Relaxed structures from a DFT study of Sb substituting for Si at the coincidence interface of Pnma NiSi(010) with Ta-terminated WC-type TaN(0001)

They can include metastable forms and reference structures, such as a clean host or a free molecule. Learned potentials proposed many of the starting structures, and made any amorphous part.

A periodic cell (N57Ni72SbSi71Ta76), relaxed in r2SCAN with the first 58 atoms held:
277
Lattice="5.1101 5.5699 0 -15.3303 11.1397 0 -0.7997 1.3897 23.2833" pbc="T T T"
Ni -5.706 10.782 0.133
Si 3.203 4.311 0.188
Ni 1.537 6.147 0.25
Si -11.714 9.911 0.244
Ni -13.407 11.469 0.21
Si -9.02 13.521 0.212
Ni -1.057 0.913 0.331
Si 0.641 2.353 0.281
Si -1.726 4.547 0.31
Si -9.802 7.371 0.289
Si -7.123 8.72 0.261
Ni -8.191 11.133 0.304
Ni -10.764 12.067 0.304
Ni -5.947 6.6 0.428
Ni -0.877 6.773 0.406
Si -4.217 8.342 0.368
Si -1.801 9.191 0.352
Ni -3.2 11.145 0.428
Ni -3.438 6.082 0.469
Si 0.846 8.458 0.471
N -1.903 2.437 19.924
N 2.139 5.364 19.903
N 0.242 7.666 19.917
N -12.416 11.509 19.925
N -9.488 11.824 19.906
N -6.497 12.125 19.926
N -14.309 13.854 19.919
N -11.359 14.149 19.904
N -8.415 14.457 19.9
N -10.294 16.795 19.917
N -3.801 4.75 19.964
N -0.84 5.051 19.951
N -5.695 7.109 19.98
N -2.747 7.384 19.996
N -10.554 9.184 19.959
N -7.588 9.476 19.951
N -4.634 9.766 19.971
N -1.7 10.045 20.001
N -3.565 12.411 19.983
Ta 1.862 7.042 21.324
Ta -7.904 11.197 21.326
Ta -9.766 13.466 21.331
Ta -0.34 1.745 21.382
Ta 0.819 4.392 21.363
Ta -4.139 6.348 21.449
Ta -1.116 6.737 21.421
Ta -5.986 8.781 21.414
Ta -0.087 9.301 21.376
Ta -4.951 11.445 21.409
Ta -12.706 13.131 21.354
Ta -6.839 13.784 21.362
Ta -11.604 15.769 21.408
Ta -8.736 16.132 21.385
Ta -2.147 4.115 21.474
Ta -7.13 6.185 21.466
Ta -8.928 8.512 21.467
Ta -3.072 9.076 21.471
Ta -10.824 10.837 21.452
Ni -10.802 14.22 1.743
Si -9.958 16.371 1.747
Si -7.14 12.461 1.812
Si -12.508 12.713 1.825
Ni -0.776 3.145 1.943
Ni 1.777 3.716 1.891
Si 0.142 5.34 1.927
Si 2.619 7.217 1.947
Si -9.846 10.749 1.917
Ni -8.22 14.824 1.859
Ni -10.769 8.618 1.971
Ni -3.246 3.898 2.138
Si -4.976 5.379 2.097
Si -7.453 6.959 2.125
Ni -5.751 8.604 2.128
Si -2.352 7.158 2.152
Ni -0.651 8.699 2.22
Ni -8.224 9.202 2.197
Si -4.844 10.788 2.184
Ni -3.185 9.305 2.257
Ni -0.763 0.94 3.447
Si 3.483 4.314 3.445
Si 0.926 2.44 3.542
Ni -13.5 11.398 3.5
Ni -10.91 12.098 3.485
Si -9.22 13.595 3.495
Ni 1.796 5.866 3.61
Si -11.794 9.904 3.563
Ni -8.352 11.409 3.629
Si -1.59 4.412 3.695
Ni -0.729 6.57 3.745
Si -9.29 7.979 3.729
Ni -3.308 5.882 3.797
Si 0.961 8.082 3.773
Si -6.692 9.851 3.804
Ni -5.85 12.061 3.759
Ni -5.858 6.535 3.874
Si -4.2 8.053 3.852
Si -1.584 9.934 3.864
Ni -3.303 11.385 3.857
Si -12.542 12.684 5.149
Ni -10.87 14.206 5.142
Si -10.012 16.389 5.13
Ni -0.611 3.079 5.238
Ni 1.93 3.73 5.21
Si 2.823 7.137 5.23
Si -10.026 10.825 5.22
Ni -8.326 14.877 5.207
Si 0.275 5.268 5.33
Ni -10.914 8.631 5.313
Si -7.486 12.694 5.307
Ni -3.157 3.764 5.409
Si -2.303 7.139 5.442
Ni -8.356 9.288 5.37
Si -4.864 5.253 5.493
Si -7.458 7.117 5.497
Ni -0.614 8.647 5.479
Ni -3.204 9.296 5.507
Si -4.931 10.791 5.471
Ni -5.769 8.619 5.553
Ni -0.701 0.965 6.812
Ni -13.518 11.432 6.82
Si 0.945 2.507 6.923
Ni 1.917 5.866 6.925
Ni -8.501 11.426 6.937
Ni -11.003 12.11 6.869
Si -9.333 13.645 6.872
Si -11.799 15.425 6.873
Si -1.473 4.369 6.979
Ni -0.621 6.548 7.037
Si -9.404 7.963 6.99
Si -11.844 9.898 6.954
Ni -3.212 5.829 7.099
Si 1.059 8.062 7.104
Si -6.824 9.904 7.123
Ni -3.304 11.353 7.101
Ni -5.971 12.081 7.09
Ni -5.824 6.501 7.17
Si -4.102 8.012 7.2
Si -1.579 9.87 7.2
Si -10.034 16.446 8.44
Ni -8.534 9.227 8.523
Si -12.566 12.643 8.544
Ni -8.36 14.938 8.531
Ni 1.987 3.708 8.561
Si 2.995 7.071 8.597
Si -10.086 10.92 8.594
Si -7.695 12.73 8.629
Ni -10.856 14.204 8.592
Ni -0.499 3.246 8.656
Ni -3.011 3.758 8.698
Si 0.493 5.395 8.728
Si -2.172 7.022 8.733
Ni -5.763 8.593 8.705
Si -4.894 10.877 8.71
Si -4.798 5.237 8.808
Si -7.525 7.099 8.754
Ni -11.063 8.621 8.765
Ni -0.49 8.605 8.801
Ni -3.165 9.277 8.877
Ni -13.683 11.492 10.167
Ni 2.278 5.603 10.41
Ni -3.197 5.669 10.419
Ni -5.845 6.565 10.415
Ni -11.157 12.148 10.363
Si 0.837 2.595 10.471
Si -1.125 4.715 10.517
Si -9.821 7.658 10.523
Si -12.118 9.931 10.513
Ni -6.527 12.005 10.525
Si -12.094 14.563 10.495
Si -9.521 14.744 10.493
Ni -1.765 2.475 10.639
Si 4.478 6.019 10.588
Ni 0.128 6.676 10.576
Si -4.184 7.945 10.582
Sb -7.297 9.606 10.555
Si -1.456 10.027 10.621
Ni -3.165 11.601 10.582
Si 1.137 8.778 10.665
Ni -9.845 9.928 10.657
Ni -4.893 10.005 10.726
Si -8.881 12.217 10.661
Ni -1.991 7.875 10.777
Ta 0.718 4.402 12.649
Ta -12.741 13.176 12.637
Ta 1.794 6.991 12.699
Ta -13.794 10.528 12.694
Ta -9.763 13.493 12.738
Ta -6.714 13.81 12.669
Ta -11.653 15.834 12.731
Ta -0.356 1.762 12.788
Ta -2.31 4.084 12.761
Ta -7.018 6.121 12.795
Ta -4.096 6.423 12.778
Ta -1.186 6.633 12.777
Ta -8.832 8.502 12.786
Ta -5.928 8.745 12.799
Ta -3.056 9.157 12.762
Ta -0.126 9.331 12.785
Ta -10.81 10.91 12.764
Ta -7.851 11.191 12.81
Ta -4.901 11.473 12.774
N -1.95 2.412 14.192
N 1.018 2.73 14.172
N -3.855 4.763 14.239
N -0.881 5.033 14.204
N 2.086 5.355 14.159
N -8.635 6.831 14.24
N -2.764 7.415 14.218
N 0.188 7.667 14.198
N -10.508 9.188 14.184
N -7.538 9.477 14.245
N -4.629 9.777 14.236
N -12.428 11.514 14.167
N -9.443 11.825 14.219
N -6.478 12.132 14.212
N -11.372 14.154 14.161
N -8.362 14.461 14.167
N -10.277 16.793 14.187
N -5.68 7.108 14.257
N -1.689 10.054 14.252
Ta -0.332 1.74 15.619
Ta -2.223 4.074 15.636
Ta 0.742 4.374 15.592
Ta -1.148 6.713 15.642
Ta 1.813 7.01 15.608
Ta -8.921 8.498 15.649
Ta -10.812 10.841 15.623
Ta -7.844 11.141 15.645
Ta -12.704 13.177 15.589
Ta -9.738 13.481 15.61
Ta -6.77 13.782 15.607
Ta -11.63 15.812 15.603
Ta -8.664 16.114 15.601
Ta -7.05 6.144 15.676
Ta -4.098 6.427 15.664
Ta -5.97 8.786 15.668
Ta -3.023 9.07 15.663
Ta -0.071 9.352 15.653
Ta -4.89 11.431 15.655
N 2.094 5.351 17.042
N -12.427 11.519 17.047
N -14.308 13.863 17.044
N -11.355 14.155 17.038
N -8.389 14.458 17.044
N -10.275 16.789 17.049
N -1.939 2.425 17.061
N -3.825 4.762 17.096
N -0.865 5.055 17.073
N -5.701 7.115 17.114
N -2.751 7.405 17.105
N 0.208 7.695 17.076
N -10.541 9.182 17.069
N -7.58 9.471 17.091
N -4.622 9.761 17.105
N -1.674 10.044 17.113
N -9.468 11.816 17.061
N -6.5 12.12 17.073
N -3.545 12.406 17.105
Ta -0.327 1.745 18.496
Ta -2.207 4.083 18.532
Ta 0.753 4.378 18.496
Ta -1.136 6.715 18.531
Ta 1.831 7.015 18.489
Ta -8.934 8.498 18.543
Ta -5.976 8.78 18.547
Ta -0.06 9.353 18.533
Ta -10.822 10.835 18.516
Ta -7.86 11.134 18.505
Ta -4.899 11.426 18.537
Ta -12.703 13.177 18.484
Ta -9.748 13.477 18.48
Ta -6.783 13.778 18.505
Ta -11.626 15.815 18.491
Ta -8.668 16.112 18.494
Ta -7.054 6.139 18.564
Ta -4.094 6.423 18.557
Ta -3.019 9.065 18.563

A periodic cell (N57Ni72SbSi71Ta76), relaxed in r2SCAN with the first 58 atoms held:
277
Lattice="5.1101 5.5699 0 -15.3303 11.1397 0 -0.7997 1.3897 23.2833" pbc="T T T"
Ni -5.706 10.782 0.133
Si 3.203 4.311 0.188
Ni 1.537 6.147 0.25
Si -11.714 9.911 0.244
Ni -13.407 11.469 0.21
Si -9.02 13.521 0.212
Ni -1.057 0.913 0.331
Si 0.641 2.353 0.281
Si -1.726 4.547 0.31
Si -9.802 7.371 0.289
Si -7.123 8.72 0.261
Ni -8.191 11.133 0.304
Ni -10.764 12.067 0.304
Ni -5.947 6.6 0.428
Ni -0.877 6.773 0.406
Si -4.217 8.342 0.368
Si -1.801 9.191 0.352
Ni -3.2 11.145 0.428
Ni -3.438 6.082 0.469
Si 0.846 8.458 0.471
N -1.903 2.437 19.924
N 2.139 5.364 19.903
N 0.242 7.666 19.917
N -12.416 11.509 19.925
N -9.488 11.824 19.906
N -6.497 12.125 19.926
N -14.309 13.854 19.919
N -11.359 14.149 19.904
N -8.415 14.457 19.9
N -10.294 16.795 19.917
N -3.801 4.75 19.964
N -0.84 5.051 19.951
N -5.695 7.109 19.98
N -2.747 7.384 19.996
N -10.554 9.184 19.959
N -7.588 9.476 19.951
N -4.634 9.766 19.971
N -1.7 10.045 20.001
N -3.565 12.411 19.983
Ta 1.862 7.042 21.324
Ta -7.904 11.197 21.326
Ta -9.766 13.466 21.331
Ta -0.34 1.745 21.382
Ta 0.819 4.392 21.363
Ta -4.139 6.348 21.449
Ta -1.116 6.737 21.421
Ta -5.986 8.781 21.414
Ta -0.087 9.301 21.376
Ta -4.951 11.445 21.409
Ta -12.706 13.131 21.354
Ta -6.839 13.784 21.362
Ta -11.604 15.769 21.408
Ta -8.736 16.132 21.385
Ta -2.147 4.115 21.474
Ta -7.13 6.185 21.466
Ta -8.928 8.512 21.467
Ta -3.072 9.076 21.471
Ta -10.824 10.837 21.452
Ni -10.793 14.223 1.743
Si -9.95 16.374 1.747
Si -7.104 12.452 1.795
Si -12.499 12.718 1.821
Ni -0.776 3.148 1.946
Ni 1.779 3.721 1.89
Si 0.141 5.343 1.929
Si 2.62 7.219 1.948
Si -9.837 10.751 1.913
Ni -8.21 14.83 1.854
Ni -10.755 8.621 1.967
Ni -3.25 3.898 2.142
Si -4.98 5.38 2.099
Si -7.449 6.958 2.123
Ni -5.744 8.601 2.125
Si -2.355 7.154 2.156
Ni -0.654 8.699 2.221
Ni -8.212 9.206 2.197
Si -4.836 10.785 2.181
Ni -3.182 9.301 2.255
Ni -0.754 0.946 3.446
Si 3.495 4.324 3.438
Si 0.935 2.444 3.541
Ni -13.48 11.404 3.497
Ni -10.888 12.102 3.481
Si -9.194 13.596 3.487
Ni 1.8 5.869 3.61
Si -11.771 9.907 3.56
Ni -8.325 11.413 3.613
Si -1.595 4.413 3.699
Ni -0.735 6.572 3.75
Si -9.269 7.977 3.725
Ni -3.316 5.884 3.804
Si 0.952 8.079 3.775
Si -6.672 9.851 3.8
Ni -5.828 12.059 3.759
Ni -5.863 6.535 3.877
Si -4.204 8.057 3.858
Si -1.59 9.928 3.869
Ni -3.298 11.383 3.858
Si -12.511 12.692 5.138
Ni -10.839 14.213 5.123
Si -9.985 16.401 5.123
Ni -0.609 3.081 5.237
Ni 1.948 3.738 5.196
Si 2.828 7.142 5.23
Si -9.981 10.82 5.202
Ni -8.295 14.884 5.193
Si 0.278 5.269 5.327
Ni -10.872 8.631 5.31
Si -7.45 12.698 5.295
Ni -3.177 3.767 5.403
Si -2.321 7.147 5.45
Ni -8.323 9.284 5.363
Si -4.887 5.259 5.503
Si -7.461 7.105 5.515
Ni -0.626 8.65 5.492
Ni -3.212 9.297 5.527
Si -4.919 10.791 5.479
Ni -5.774 8.62 5.558
Ni -0.677 0.976 6.819
Ni -13.476 11.43 6.805
Ni -10.941 12.105 6.845
Si -9.28 13.64 6.844
Si -11.752 15.445 6.84
Si 0.994 2.495 6.889
Si -1.512 4.397 6.942
Ni 1.927 5.86 6.91
Si -11.782 9.912 6.932
Ni -8.455 11.427 6.929
Ni -0.636 6.553 7.03
Si -9.354 8.007 7.032
Ni -3.245 5.837 7.098
Si 1.058 8.051 7.102
Ni -5.925 12.091 7.076
Ni -5.85 6.508 7.192
Si -4.155 8.033 7.233
Si -6.824 9.887 7.158
Si -1.608 9.869 7.217
Ni -3.321 11.367 7.151
Si -10.003 16.429 8.431
Ni -0.55 3.214 8.521
Ni 2.065 3.732 8.483
Si -12.471 12.62 8.505
Ni -10.79 14.196 8.549
Ni -8.294 14.935 8.474
Si 2.984 7.03 8.596
Si -10.013 10.899 8.588
Si -7.623 12.736 8.614
Ni -3.035 3.751 8.709
Si 0.476 5.361 8.693
Si -2.21 7.028 8.723
Ni -10.987 8.645 8.744
Ni -8.447 9.196 8.678
Si -4.832 5.218 8.803
Si -7.521 7.095 8.83
Ni -5.837 8.627 8.806
Ni -0.507 8.582 8.793
Si -4.956 10.877 8.752
Ni -3.211 9.286 8.9
Ni -13.605 11.397 10.112
Ni -11.08 12.132 10.348
Ni 2.284 5.538 10.425
Ni -3.272 5.674 10.42
Ni -5.87 6.538 10.436
Sb 0.891 2.649 10.451
Si -1.233 4.741 10.473
Si -9.757 7.679 10.495
Si -11.993 9.909 10.505
Ni -6.465 11.959 10.503
Si -11.82 14.534 10.523
Si -9.321 14.685 10.459
Ni -1.799 2.43 10.626
Ni 0.119 6.622 10.553
Si -4.229 7.953 10.594
Si -7.299 9.694 10.609
Si -1.461 9.995 10.62
Ni -3.209 11.505 10.575
Si -8.778 12.175 10.638
Si -10.839 17.048 10.619
Si 1.101 8.735 10.661
Ni -9.678 9.958 10.687
Ni -2.018 7.849 10.773
Ni -5.041 9.973 10.759
Ta 0.693 4.423 12.688
Ta 1.775 6.992 12.705
Ta -13.802 10.535 12.685
Ta -12.695 13.167 12.663
Ta -9.76 13.49 12.707
Ta -6.722 13.802 12.657
Ta -0.384 1.752 12.819
Ta -2.321 4.08 12.757
Ta -7.032 6.118 12.789
Ta -4.108 6.428 12.781
Ta -1.198 6.638 12.779
Ta -8.819 8.509 12.772
Ta -5.963 8.751 12.772
Ta -3.071 9.158 12.755
Ta -0.132 9.34 12.787
Ta -10.8 10.898 12.764
Ta -7.832 11.158 12.782
Ta -4.906 11.483 12.768
Ta -11.677 15.834 12.773
N -1.962 2.41 14.2
N 1.007 2.728 14.188
N -3.863 4.765 14.241
N -0.895 5.037 14.212
N 2.073 5.356 14.179
N -8.64 6.834 14.236
N -5.692 7.11 14.249
N -2.773 7.417 14.218
N 0.177 7.671 14.201
N -10.512 9.188 14.176
N -7.539 9.474 14.237
N -4.644 9.776 14.222
N -1.701 10.054 14.249
N -12.427 11.51 14.166
N -9.441 11.822 14.207
N -6.479 12.128 14.204
N -11.369 14.151 14.175
N -8.37 14.46 14.152
N -10.282 16.789 14.203
Ta -0.336 1.739 15.631
Ta -2.232 4.075 15.639
Ta 0.734 4.373 15.606
Ta -1.157 6.715 15.645
Ta 1.805 7.011 15.616
Ta -8.925 8.497 15.644
Ta -10.813 10.839 15.618
Ta -7.847 11.141 15.635
Ta -4.894 11.43 15.649
Ta -12.708 13.175 15.596
Ta -9.738 13.478 15.602
Ta -6.772 13.78 15.599
Ta -11.633 15.809 15.619
Ta -8.666 16.11 15.6
Ta -7.057 6.144 15.672
Ta -4.106 6.428 15.663
Ta -5.974 8.785 15.66
Ta -3.031 9.071 15.659
Ta -0.079 9.353 15.655
N -12.428 11.516 17.047
N -11.355 14.151 17.043
N -8.39 14.455 17.041
N -1.945 2.425 17.066
N -3.831 4.763 17.097
N -0.871 5.056 17.077
N 2.089 5.352 17.05
N -5.706 7.116 17.111
N -2.757 7.406 17.105
N 0.201 7.696 17.079
N -10.544 9.181 17.065
N -7.583 9.471 17.087
N -4.627 9.761 17.101
N -1.679 10.045 17.111
N -9.468 11.815 17.056
N -6.504 12.119 17.068
N -3.549 12.406 17.102
N -14.31 13.861 17.051
N -10.275 16.787 17.055
Ta -0.329 1.744 18.5
Ta -2.21 4.084 18.535
Ta 0.751 4.378 18.501
Ta -1.14 6.716 18.532
Ta 1.828 7.016 18.492
Ta -8.935 8.497 18.54
Ta -5.978 8.78 18.544
Ta -0.063 9.354 18.534
Ta -10.822 10.834 18.514
Ta -7.86 11.133 18.501
Ta -4.901 11.426 18.535
Ta -12.704 13.176 18.486
Ta -9.748 13.476 18.478
Ta -6.784 13.777 18.502
Ta -11.627 15.814 18.496
Ta -8.668 16.11 18.494
Ta -7.057 6.14 18.563
Ta -4.097 6.424 18.557
Ta -3.022 9.066 18.562

A periodic cell (N57Ni72SbSi71Ta76), relaxed in r2SCAN with the first 58 atoms held:
277
Lattice="5.1101 5.5699 0 -15.3303 11.1397 0 -0.7997 1.3897 23.2833" pbc="T T T"
Ni -5.706 10.782 0.133
Si 3.203 4.311 0.188
Ni 1.537 6.147 0.25
Si -11.714 9.911 0.244
Ni -13.407 11.469 0.21
Si -9.02 13.521 0.212
Ni -1.057 0.913 0.331
Si 0.641 2.353 0.281
Si -1.726 4.547 0.31
Si -9.802 7.371 0.289
Si -7.123 8.72 0.261
Ni -8.191 11.133 0.304
Ni -10.764 12.067 0.304
Ni -5.947 6.6 0.428
Ni -0.877 6.773 0.406
Si -4.217 8.342 0.368
Si -1.801 9.191 0.352
Ni -3.2 11.145 0.428
Ni -3.438 6.082 0.469
Si 0.846 8.458 0.471
N -1.903 2.437 19.924
N 2.139 5.364 19.903
N 0.242 7.666 19.917
N -12.416 11.509 19.925
N -9.488 11.824 19.906
N -6.497 12.125 19.926
N -14.309 13.854 19.919
N -11.359 14.149 19.904
N -8.415 14.457 19.9
N -10.294 16.795 19.917
N -3.801 4.75 19.964
N -0.84 5.051 19.951
N -5.695 7.109 19.98
N -2.747 7.384 19.996
N -10.554 9.184 19.959
N -7.588 9.476 19.951
N -4.634 9.766 19.971
N -1.7 10.045 20.001
N -3.565 12.411 19.983
Ta 1.862 7.042 21.324
Ta -7.904 11.197 21.326
Ta -9.766 13.466 21.331
Ta -0.34 1.745 21.382
Ta 0.819 4.392 21.363
Ta -4.139 6.348 21.449
Ta -1.116 6.737 21.421
Ta -5.986 8.781 21.414
Ta -0.087 9.301 21.376
Ta -4.951 11.445 21.409
Ta -12.706 13.131 21.354
Ta -6.839 13.784 21.362
Ta -11.604 15.769 21.408
Ta -8.736 16.132 21.385
Ta -2.147 4.115 21.474
Ta -7.13 6.185 21.466
Ta -8.928 8.512 21.467
Ta -3.072 9.076 21.471
Ta -10.824 10.837 21.452
Ni -10.786 14.234 1.736
Si -9.947 16.383 1.744
Si -7.108 12.481 1.79
Si -12.496 12.734 1.808
Ni -8.202 14.845 1.845
Ni -0.765 3.159 1.941
Ni 1.786 3.734 1.887
Si 0.152 5.356 1.934
Si 2.627 7.232 1.943
Si -9.823 10.77 1.917
Ni -10.735 8.637 1.968
Ni -3.232 3.911 2.137
Si -4.958 5.397 2.106
Si -7.419 6.989 2.121
Ni -5.719 8.635 2.122
Si -2.33 7.17 2.154
Ni -0.63 8.717 2.221
Ni -8.18 9.248 2.197
Si -4.802 10.816 2.175
Ni -3.151 9.323 2.26
Ni -0.739 0.963 3.438
Si 3.51 4.336 3.439
Si 0.95 2.46 3.538
Si -11.754 9.947 3.541
Ni -13.471 11.425 3.485
Ni -10.874 12.138 3.464
Si -9.182 13.632 3.489
Ni 1.824 5.889 3.614
Ni -8.303 11.455 3.615
Si -1.566 4.424 3.699
Si -9.231 8.021 3.72
Ni -5.796 12.112 3.739
Ni -3.273 5.91 3.806
Ni -0.698 6.591 3.76
Si 0.979 8.114 3.792
Si -6.637 9.91 3.788
Ni -3.252 11.426 3.843
Ni -5.82 6.567 3.884
Si -4.164 8.084 3.85
Si -1.535 9.959 3.877
Si -12.492 12.711 5.127
Ni -10.818 14.241 5.131
Si -9.977 16.42 5.12
Ni -0.572 3.094 5.249
Ni 1.975 3.746 5.199
Si 2.872 7.155 5.226
Si -9.96 10.893 5.204
Ni -8.271 14.933 5.183
Si 0.31 5.265 5.321
Ni -10.843 8.694 5.279
Si -7.419 12.765 5.277
Ni -3.11 3.8 5.416
Si -2.257 7.205 5.433
Ni -8.293 9.356 5.352
Si -4.813 5.308 5.521
Si -7.427 7.174 5.49
Ni -5.721 8.688 5.528
Ni -0.559 8.7 5.537
Ni -3.161 9.358 5.494
Si -4.861 10.861 5.457
Ni -0.64 0.968 6.83
Ni -13.463 11.457 6.806
Ni -10.931 12.195 6.832
Si 1.018 2.502 6.902
Ni 1.976 5.858 6.898
Si -11.763 9.993 6.894
Ni -8.407 11.532 6.917
Si -9.235 13.705 6.871
Si -11.737 15.42 6.879
Si -1.438 4.375 7.012
Ni -0.547 6.559 7.006
Si -9.313 8.097 7.006
Ni -5.862 12.181 7.044
Ni -3.108 5.923 7.078
Ni -5.829 6.622 7.124
Si 1.182 8.066 7.1
Si -6.731 10.018 7.077
Si -4.072 8.12 7.207
Si -1.597 9.962 7.187
Ni -3.294 11.46 7.152
Ni -8.354 9.411 8.508
Si -9.99 11.012 8.545
Ni -8.245 14.974 8.525
Si -9.958 16.442 8.461
Ni -0.443 3.138 8.631
Ni 2.058 3.676 8.557
Si 0.518 5.303 8.643
Si 3.04 6.994 8.602
Ni -10.897 8.809 8.642
Si -12.489 12.62 8.556
Si -7.469 12.784 8.646
Ni -10.778 14.194 8.597
Si -2.035 7.165 8.704
Ni -0.361 8.645 8.657
Ni -5.778 8.722 8.693
Ni -2.901 3.708 8.804
Si -7.57 7.287 8.773
Si -4.937 10.979 8.798
Ni -3.155 9.398 8.903
Sb -4.683 5.479 9.053
Ni -13.584 11.449 10.191
Ni 2.253 5.579 10.404
Ni -11.048 12.148 10.355
Si 0.892 2.563 10.486
Si -0.998 4.454 10.53
Ni -2.683 5.966 10.532
Ni -0.038 6.49 10.463
Si -11.951 9.861 10.516
Si -12.024 14.541 10.502
Si -9.378 14.703 10.479
Ni -6.098 7.032 10.591
Si -10.123 7.817 10.607
Si -4.004 7.923 10.635
Si -7.277 9.473 10.587
Ni -9.56 10.048 10.597
Ni -6.508 11.768 10.594
Ni -3.406 11.754 10.561
Si -8.739 12.249 10.641
Si -10.81 17.084 10.605
Ni -1.815 2.349 10.652
Ni -1.718 8.198 10.694
Si 1.024 8.498 10.656
Si -1.622 10.352 10.729
Ni -4.995 9.876 10.756
Ta -12.752 13.154 12.632
Ta -2.372 4.074 12.73
Ta 0.691 4.386 12.663
Ta -1.23 6.644 12.742
Ta 1.756 6.96 12.713
Ta -13.831 10.515 12.694
Ta -10.83 10.86 12.749
Ta -9.792 13.462 12.723
Ta -6.803 13.753 12.693
Ta -11.685 15.819 12.748
Ta -0.386 1.751 12.788
Ta -4.174 6.375 12.782
Ta -8.868 8.474 12.76
Ta -5.978 8.745 12.806
Ta -3.08 9.131 12.789
Ta -0.188 9.325 12.81
Ta -7.883 11.091 12.781
Ta -4.944 11.449 12.781
Ta -7.095 6.149 12.869
N -1.979 2.399 14.182
N 0.993 2.717 14.175
N -3.882 4.743 14.243
N -0.916 5.027 14.181
N 2.064 5.341 14.175
N -2.805 7.394 14.204
N 0.163 7.664 14.202
N -10.552 9.158 14.169
N -7.572 9.446 14.245
N -4.66 9.762 14.248
N -12.451 11.495 14.157
N -9.472 11.797 14.203
N -6.519 12.093 14.216
N -11.394 14.139 14.162
N -8.409 14.441 14.166
N -10.298 16.78 14.188
N -8.683 6.819 14.264
N -5.718 7.102 14.28
N -1.717 10.046 14.277
Ta -0.351 1.731 15.618
Ta -2.242 4.065 15.625
Ta 0.719 4.365 15.594
Ta -1.17 6.702 15.632
Ta 1.793 7.001 15.611
Ta -10.836 10.824 15.614
Ta -7.873 11.123 15.638
Ta -12.725 13.165 15.587
Ta -9.762 13.465 15.604
Ta -6.797 13.761 15.607
Ta -11.649 15.801 15.607
Ta -8.686 16.102 15.599
Ta -7.078 6.133 15.701
Ta -4.121 6.416 15.667
Ta -8.953 8.484 15.651
Ta -5.995 8.772 15.677
Ta -3.048 9.057 15.672
Ta -0.093 9.341 15.662
Ta -4.919 11.416 15.664
N 2.08 5.344 17.044
N -12.442 11.51 17.044
N -14.322 13.855 17.044
N -11.369 14.146 17.038
N -8.407 14.447 17.042
N -10.288 16.782 17.049
N -1.953 2.419 17.059
N -3.838 4.755 17.097
N -0.881 5.049 17.067
N -5.716 7.107 17.124
N -2.765 7.395 17.106
N 0.193 7.684 17.075
N -10.561 9.172 17.067
N -7.601 9.461 17.093
N -4.639 9.751 17.113
N -1.69 10.034 17.123
N -9.487 11.805 17.056
N -6.523 12.109 17.073
N -3.567 12.398 17.113
Ta -0.334 1.741 18.495
Ta -2.214 4.079 18.53
Ta 0.746 4.374 18.496
Ta -1.144 6.711 18.529
Ta 1.823 7.012 18.489
Ta -8.945 8.493 18.545
Ta -0.067 9.348 18.536
Ta -10.831 10.83 18.514
Ta -7.871 11.128 18.504
Ta -4.91 11.421 18.541
Ta -12.711 13.173 18.483
Ta -9.757 13.472 18.479
Ta -6.794 13.773 18.505
Ta -11.633 15.811 18.492
Ta -8.675 16.107 18.493
Ta -7.064 6.135 18.572
Ta -4.101 6.418 18.559
Ta -5.986 8.775 18.551
Ta -3.027 9.06 18.567
